Simulation summary

Task: estimate the PBEsol result for PbHg₄Se₅ (Imm2) (remark: doubtful).
Answer: ε∞ (isotropic average) 12.22 and mean long-wavelength refractive index 3.495

Q: What does r2SCAN give for KBiSeTe (R3m)?
A: The calculated density is 5.582 g/cm³, the average nearest-neighbour interatomic distance is 3.113 angstrom, the cell length a is 4.422 angstrom, the length of lattice vector c is 23.96 angstrom and the mean bond length between the K site and its 6 nearest neighbours is 3.431 angstrom.

Q: What does r2SCAN give for GaAsO₄ (F4̄3m) (remark: without LO-TO splitting)?
A: The top zone-centre optical mode is 1089 1/cm.

Q: What does PBEsol give for Sc₃C₂ (P3̄m1)?
A: The N(E) within ~0.2 eV of EF is 0.488 states/eV per atom.